Simulation summary

Crystal  Functional  Remark  Activation barrier from the separately adsorbed reactants [eV]
conversion of adsorbed MoO2Br2 and adsorbed boron into adsorbed MoO2Br and adsorbed BBr on Mo(110)  optB88-vdW//rev-vdW-DF2  the same calculation in rev-vdW-DF2 missed its lab check  1.03